Simulation summary

## ordered Sc0.125Al0.875N (space group Cm, no. 8)
HSE06 results
calculated band-gap energy: 5.38 eV